According to r²SCAN+rVV10 shifted to the HSE06 gap, orthorhombic As1 La3 Se6 (space group Cmc21) has a RI at 589 nm (along a) of 3.03, a refractive index for 589 nm light polarised parallel to the b-axis of 3.08 and a n (E ∥ c, λ = 589 nm) of 3.29. According to DFT (r2SCAN), tetragonal As4 Ba2 Pt3 Rh1 (space group P-4m2) has a hyperbolic bandwidth of 0.00 eV and an average interband ε₂ between 800 and 2500 nm of 23. At the r²SCAN+rVV10 level, rhombohedral Ge1 La4 S3 (space group R-3m) shows a main component Vzz of the EFG tensor at Ge of 1.28 ×10²¹ V/m², an EFG asymmetry parameter η at the Ge site of 0.00, an unsigned quadrupole coupling constant (QCC) of Ge of 6.07 MHz and a highest-frequency Ge NQR line of 1.01 MHz. According to r²SCAN+rVV10, hexagonal Cs1 Gd1 S2 (space group P63/mmc) has an unsigned quadrupole coupling constant (QCC) of Gd of 167 MHz, a highest-frequency Gd NQR line of 83.7 MHz, a main component Vzz of the EFG tensor at S of -0.069 ×10²¹ V/m², an EFG asymmetry parameter η at the S site of 0.16, an unsigned quadrupole coupling constant (QCC) of S of 0.115 MHz and a highest-frequency S NQR line of 0.058 MHz. At the r²SCAN+rVV10 level, C13H16ClN3O2S (space group P-1) shows an average electron effective mass of 11.00 mₑ. According to DFT (r2SCAN), cubic Cr1 Cs2 H6 Rb1 (space group Fm-3m) has a highest-frequency H NQR line of 0.036 MHz. At the DFT (r2SCAN) level, MnCu3 (space group Pm-3m) shows a λ at the reflectance dip of 620 nm and a R at the reflectance dip of 47 %. At the hybrid DFT (HSE06) level, KGaPo2 (space group I4/mcm) shows a calculated energy band gap of 0.85 eV. At the DFT (r2SCAN) level, Ni3AgO (space group Pm-3m) shows a reflectivity (450 nm) of 43 %, a reflectivity (550 nm) of 41 %, a reflectivity (633 nm) of 43 % and a reflectivity (650 nm) of 44 %. At the r²SCAN+rVV10 level, Ag2IF·H2O (space group P21) shows a main component Vzz of the EFG tensor at O of -9.16 ×10²¹ V/m², an EFG asymmetry parameter η at the O site of 0.99, an unsigned quadrupole coupling constant (QCC) of O of 5.67 MHz, a highest-frequency O NQR line of 1.50 MHz, a main component Vzz of the EFG tensor at I of -24.7 ×10²¹ V/m² and an EFG asymmetry parameter η at the I site of 0.67. At the DFT (r2SCAN) level, tetragonal B1 Mg2 Pd2 Pt4 (space group I4/mmm) shows an average Bader volume of Mg of 5.4 Å³, an average Bader volume of Pd of 17.3 Å³, an average Bader volume of Pt of 20.2 Å³ and an average Bader volume of B of 5.0 Å³. At the DFT (r2SCAN) level, monoclinic Au2 Ga3 La2 (space group C2/m) shows a main component Vzz of the EFG tensor at La of 4.66 ×10²¹ V/m², an EFG asymmetry parameter η at the La site of 0.46, an unsigned quadrupole coupling constant (QCC) of La of 23.2 MHz and a highest-frequency La NQR line of 4.86 MHz.